First-principles data

Formula & Space group & System & Theory & Remark & Result \\
\hline
bixbyite In2O3 & - & germanium on the indium site complexed with silicon on the indium site (Ge_In–Si_In), charge state +2, C1 symmetry & r²SCAN & - & ⟨d(Si–O)⟩ over 4 O neighbors of the defect Si 1.688 Å; total spin magnetic moment 0 μ_B \\
antipolar orthorhombic (Pbca) ZrO2 with N on 1.56% of the anion sites and H on 1.56% of the anion sites & - & σ = 0, Zr32O62NH supercell & HSE06 on r2SCAN+rVV10 geometries & not checked against measurements & energy of the highest filled state with respect to the polar Pca2_1 phase's, with the anions as the alignment reference -0.01 eV; ΔEC relative to the polar Pca21 phase (aligned at the anions) -0.12 eV \\
Ga-Zn-O in the amorphous phase (Ga:Zn at. ratio 2:1) & - & O atom (bonded to 3 Ga; 3.05 Å from the defect) at an O vacancy holding two H (charge 0; as two H on metals; the missing O was bonded to 2 Ga and 1 Zn; nearest metals Ga at 2.0 Å, Zn at 2.0 Å, Ga at 2.3 Å, Ga at 3.2 Å and Ga at 3.2 Å) & r²SCAN & not checked against measurements; a learned potential made the glass; with the core hole its sign may differ & initial-state ΔBE(O 1s) vs. the O mean in the defect-free film 0.10 eV; defect-induced initial-state shift in the O 1s binding energy of the same atom 0.12 eV \\
(2×1) dimer reconstruction of silicon (100) bearing one chemisorbed hydrogen atom on each dimer atom & - & reaction Si-H* + BEt3 → Si-BEt2* + C2H6 (ligand exchange on a hydrogen-ended surface), 1.18 nm² supercell & rev-vdW-DF2//r2SCAN+rVV10 & not checked against measurements & activation energy from the adsorbed state 0.85 eV; TS energy relative to isolated reactants 0.34 eV; reverse barrier from the adsorbed products 0.87 eV; overall Ea (max. rise from any state to a later state, incl. desorption) 0.85 eV \\
HfZrO4 (hafnium zirconium oxide) & Pc, no. 7 & lanthanum on the hafnium site complexed with titanium on the hafnium site (La_Hf–Ti_Hf), polar orthorhombic phase, Hf and Zr in alternate (001) planes, charge 0, spin 1/2, about C1 symmetry, nucleus: Ti with 7 O at 1.86 to 2.40 Å, part of the defect, 2.16 Å from the atom with the most spin & r2SCAN on HSE06 geometries & transition-metal guests' couplings missed their lab check; a lower, rearranged state exists; much of the isotropic part may be the PAW potential's error; the orbital term is left out, and may be large; in a test radical the isotropic part was over 25% off the all-electron value & ⁴⁷Ti isotropic hyperfine coupling constant 5.36 MHz \\
alpha-BeO & - & chromium at an interstitial site (Cr_i), at the energy minimum of the migration path & HSE06 & a rival form or path lies close; not checked against measurements & relaxation volume (charge state +3, electron reservoir at the VBM) 18.9 Å^3; V_rel (q = +3, EF = CBM) 42.9 Å^3 \\
ZrO2 in the tetragonal P42/nmc phase with 6.25% germanium and 6.25% tin substitution on the cation sublattice & - & zero stress, one Zr28Ge2Sn2O64 special quasirandom structure (SQS) & r²SCAN & not checked against measurements & calculated energy gap (counting any defect levels) 4.14 eV \\
zinc-blende InP & F-43m & B on In's site next to interstitial H, charge 0, spin 1/2, about C3v symmetry, nucleus: In with 4 P at 2.55 to 2.56 Å, 6.29 Å from the atom with the most spin, mean of 3 alike & HSE06 & this charge is never the stable one; the isotropic part lacks core polarization & ¹¹⁵In HFC tensor principal value closest to zero 25.1 MHz; principal ¹¹⁵In hyperfine coupling constant of intermediate magnitude 25.4 MHz; largest-magnitude principal value of the ¹¹⁵In hyperfine tensor 34.2 MHz \\
pristine Ru(0001) & - & band of the symmetric Ru-F stretch of F bonded to three Ru (one mode per cell) at the reacting site before the step F* + SiF3* → SiF4 (earlier: SiF4 dissociates at its bond to F), cell area 1.0 nm² & rev-vdW-DF2 & - & mean internuclear distance r of the bonds taking part in the stretch 2.257 Å \\
oxidation of the Si–Sn bond in the SiGeSn cluster model SiH2(OH)-SnH3 by H2O2 in aqueous solution & - & with 3 extra water molecules treated explicitly, 1 mol L⁻¹ etchant, oxidation via a multistep mechanism & LC-ωPBE-D3(BJ)/SMD//B3LYP-D4 & this method missed its lab check & overall free-energy barrier ΔG‡ (25 °C, largest climb from the reactants or any earlier minimum) 91.0 kJ/mol; base-10 logarithm of the per-bond Eyring rate in s⁻¹ at 25 °C and an etchant concentration of 1 mol L⁻¹ -3.1 \\
Rh-Al compound RhAl & Pm-3m, no. 221 & vacancy-mediated yttrium diffusion, Al-site substitutional–vacancy pair, vacancy also on the Al site & optB86b-vdW on r2SCAN geometries & not checked against measurements & Eb(solute–vacancy), with Eb > 0 for attraction 0.07 eV \\
CH3C(O)CHCCH2 adsorbed on silicon-terminated IrSi(011) (lattice axes b < a < c) with a precoverage of 15.3 Si per nm² & - & surface cell area 1.57 nm² & rev-vdW-DF2 & this method missed its lab check on clean surfaces; the surface itself rearranges; the layer is metastable & surface binding energy of the adsorbate, Eb (negative if bound) -3.26 eV; change in adsorption energy relative to the clean surface (positive = weaker binding) -0.32 eV \\
β-Ga2O3 & - & tungsten on the gallium site (W_Ga), charge 0, spin 3/2, on the Ga site with 6 O at a mean 2.00 Å, about Cs symmetry, nucleus: Ga with 4 O at 1.83 to 1.87 Å, 3.33 Å from the atom with the most spin & DD-PBE0 on HSE06 geometries & rough, as it's sensitive to the k-mesh; the isotropic part lacks core polarization & gallium-69 contact hyperfine constant 17.2 MHz; b(⁶⁹Ga) (axial hf term, A∥ = a + 2b) 0.74 MHz \\
Ni2Al3 & P-3m1 & Cu migration by the vacancy mechanism, on Al's site, paired with a vacancy of Al & PBEsol on r2SCAN geometries & not checked against measurements; the host rearranges differently round the pair and the lone vacancy; in the lowest pair an atom of Ni has filled the Al vacancy and left its own site empty & Eb(solute–vacancy), with Eb > 0 for attraction 0.32 eV \\
reaction in which the OH⁻ anion, accompanied by the N(CH3)4⁺ cation, splits the Si–C bond of Si(OH)2F–CH3 (a cluster model of a low-permittivity organosilicate) in water & - & associative reaction path, 1 M etchant as a preformed complex, 3 added explicit waters & r2SCAN-D4/SMD//B3LYP-D4 & this method missed its lab check; B3LYP-D4 and ωB97M-V disagree, so the saddle may be misplaced & overall free-energy barrier ΔG‡ (25 °C, largest climb from the reactants or any earlier minimum) 127.7 kJ/mol; log₁₀(k_TST/s⁻¹) per bond (25 °C, [preassociated etchant] = 1 M) -9.6 \\
In-Ga-Zn oxide (amorphous, 2:1:2 metal atomic ratio) & - & In atom (bonded to 5 O; 3.33 Å from the defect) at an O vacancy (charge +2; the missing O was bonded to 2 In, 1 Ga and 1 Zn; nearest metals Zn at 2.0 Å, Ga at 2.5 Å, In at 2.6 Å, In at 2.7 Å and Ga at 2.8 Å) & r²SCAN & not checked against measurements; a learned potential made the glass; without the cell's charged background, about 0.2 eV higher per unit of positive charge; with the core hole its sign may differ & initial-state ΔBE(In 1s) vs. the In mean in the defect-free film 0.23 eV; defect-induced initial-state shift in the In 1s binding energy of the same atom 0.18 eV \\
H-covered GaN(0001)-(2×2) surface with N adatoms & - & reaction NH2(g) + H* → NH3(g) (abstraction by a radical) at a surface N adatom, 1.05 nm² surface cell & HSE06-D3(BJ)//r2SCAN+rVV10 & r2SCAN+rVV10 missed its lab check on barriers; the products lie above the transition state; the saddle covers only part of the step; the saddle may be that of another motion; the surface has already gained unpaired spins & effective energy barrier including the desorption step (largest climb from any state to any later state) 1.79 eV \\
gaseous GaS & - & name: gallium monosulfide & G0W0@ωB97X-D3(BJ)//ωB97X-D3(BJ) & not checked against measurements & ionization energy of occupied level 1, counted from the highest, degenerate levels grouped 9.4 eV; ionization energy of occupied level 2, counted from the highest, degenerate levels grouped 9.6 eV; ionization energy of occupied level 3, counted from the highest, degenerate levels grouped 9.8 eV; ionization energy of occupied level 4, counted from the highest, degenerate levels grouped 12.4 eV; ionization energy of occupied level 5, counted from the highest, degenerate levels grouped 13.6 eV; ionization energy of occupied level 6, counted from the highest, degenerate levels grouped 20.1 eV \\
Sn replacing W at the (114)[1-10] STGB in C11b WSi2 & - & solute coverage of one atom per 0.82 nm² & r²SCAN & not checked against measurements & segregation energy at the most stable site, relative to a substitutional site in bulk WSi2 (negative = favorable segregation) -2.55 eV \\
N on Si's site with added H near the interface of nitrided SiO2 on Si(001) & - & 4.2 Å into the Si from interface 1 & HISS & one site in one model; shallow levels aren't counted & single stable charge state over the full range of EF in the Si gap 0.00 e \\
In-Zn-O in the amorphous phase (In:Zn at. ratio 1:1) & - & O atom (bonded to 3 In and 1 Zn; 3.62 Å from the defect) at interstitial H (charge +1; as a hydroxyl; nearest metals In at 2.6 Å, In at 2.7 Å, In at 2.7 Å, In at 2.8 Å and In at 2.9 Å) & r²SCAN & such values missed their lab check; a learned potential made the glass; the sign means little, as η is near 1 & ¹⁷O quadrupolar coupling constant C_Q -2.36 MHz; electric field gradient asymmetry parameter 0.96 \\
gaseous GeMe2F & - & name: fluorodimethylgermanium & binary-encounter-Bethe (BEB) theory on G0W0 levels//ωB97X-D3(BJ) & not checked against measurements & Maxwellian electron-impact ionization rate coefficient at Te = 2 eV 2.9e-16 m³/s; Maxwellian electron-impact ionization rate coefficient at Te = 3 eV 2.1e-15 m³/s; Maxwellian electron-impact ionization rate coefficient at Te = 5 eV 1.4e-14 m³/s; Maxwellian electron-impact ionization rate coefficient at Te = 10 eV 7.2e-14 m³/s \\
4H-SiC & P63mc & As on Si's site next to a vacancy of Si, on the quasi-cubic site of Si and the quasi-cubic site of Si, net spin 2 μB at charge -1 and 1 μB at charge -2 & HISS & the spin is unsure; this method missed its lab check & (−1/−2) double acceptor level above the valence band 2.68 eV; (−1/−2) double acceptor level below the conduction band 1.00 eV \\
wurtzite AlN & - & germanium on the aluminum site complexed with a vacancy on the nitrogen sublattice (Ge_Al–V_N), charge +1, spin 1/2, about Cs symmetry, nucleus: N with 4 Al at 1.86 to 1.90 Å, 4.77 Å from the atom with the most spin, mean of 2 alike & HSE06 & - & ¹⁴N Fermi contact hyperfine constant 13.8 MHz; axial part b of the ¹⁴N hyperfine interaction (A∥ = a_iso + 2b) 2.11 MHz; e²Qq/h (¹⁴N) 0.14 MHz; asymmetry parameter η 0.34; net spin within the atom's Voronoi cell 0.045 electrons; net s-electron spin within the atom's projector augmented-wave sphere 0.005 electrons \\
originally adsorbate-free Ge(100) with buckled dimer rows in p(2×2) order, with 12.5 I nm⁻² added by adsorption & - & 1.28 nm² surface cell & HSE06//r2SCAN+rVV10 & a lower structure may exist; a rebuilt layer, which a real surface needn't reach; r2SCAN+rVV10 missed its lab check on level shifts & vacuum-level shift ΔE_vac from the unmodified surface, with the slab-interior potential as reference 1.13 eV \\
OH-terminated α-cristobalite SiO2(101) with 4.9 single Si-OH groups per nm² & - & band of the umbrella of CH3 bonded to Si (3 modes per cell) at the reacting site before the step O-SiMe3* + SiH2Cl2 → O-SiH2Cl* + SiMe3Cl (earlier: SiMe3(NMe2) binds at O-H and loses NMe2 as HNMe2), cell area 1.6 nm² & r2SCAN+rVV10 & not checked against measurements & out-of-plane IR intensity per cell 19 km/mol \\
bare TiN(100) surface & - & Zr atom (in Cl3Zr; bonded to 3 Cl, and to N of the surface) of the adsorbed product of the step ZrCl4 → ZrCl3* + Cl*, at a coverage of 0.86/nm² & r2SCAN ΔSCF on r2SCAN+rVV10 geometries & its lab check passed, but had no case like this; its calibration, in a metal, may not carry over; the product may have lower forms; less sure for a transition metal in a compound & EB(Zr 3d5/2) (EF = 0, calibrated to one experimental line) 180.33 eV \\
aluminum-doped c-ZnS (F-43m) (Al on 6.25% of Zn sites, 1.6×10²¹ Al atoms per cm³) & - & non-SOC calculation, ordered array of neutral impurities, host at its undoped r2SCAN lattice constants & LAK on r2SCAN geometries & the same calculation in HSE06 missed its lab check & calculated Eg(doped) − Eg(undoped), taken between host-like band edges 0.057 eV \\
In-Ga-Zn oxide (amorphous, 2:1:3 metal atomic ratio) & - & O atom (bonded to 2 In and 2 Zn; to 2 In and 1 Zn without the defect; 3.02 Å from the defect) at interstitial H (charge -1; as a hydroxyl; nearest metals Zn at 2.5 Å, Zn at 2.5 Å, In at 2.7 Å, Ga at 2.7 Å and Zn at 3.2 Å) & HSE06 on r2SCAN geometries & such values missed their lab check; a learned potential made the glass; it may ionize in a larger cell; metals trap two of the electrons, and in HSE06 such forms are almost never as stable as charge +1 & ¹⁷O quadrupolar coupling constant C_Q 3.20 MHz \\
In-Ga-Zn oxide (amorphous, 5:1:6 metal atomic ratio) & - & H atom (neighbours In at 1.92 Å (which has 4 O), In at 2.16 Å (5 O); nearest O at 2.53 and 2.68 Å) at an O vacancy holding one H (charge 0; as H on metal; the missing O was bonded to 1 In, 1 Ga and 1 Zn; nearest metals Zn at 1.7 Å, Ga at 1.8 Å, In at 2.3 Å, Zn at 3.4 Å and Zn at 3.5 Å) & LAK on r2SCAN geometries & not checked against measurements; a learned potential made the glass; it may ionize in a larger cell; this form is never the stable one in HSE06 & isotropic hyperfine coupling a_iso(¹H) 66.5 MHz; ¹H hyperfine coupling tensor principal component (smallest in magnitude) 63.8 MHz; intermediate-magnitude principal value of the ¹H hyperfine tensor 64.8 MHz; principal value of A(¹H) with the largest magnitude 71.1 MHz \\
clean rhodium (111) surface & - & ordered monolayer of the alkyne C20H38 (R-C≡CH → RCC* + ½ H2, R = octadecyl), 5.36 molecules/nm², 1 per cell & rev-vdW-DF2 & this kind of calculation missed its lab check & monolayer height, measured from the uncoated surface's highest atom to the molecules' highest atom with H omitted 24.8 Å \\
monoclinic (P21/c) HfO2 with Ca on 3.12% of the cation sites and W on 3.12% of the cation sites & - & stress-free, one quasi-random Hf30CaWO64 cell & r2SCAN+rVV10 & - & average effective coordination number of O 3.4; average bond distance of O to its bonded neighbors 2.121 Å \\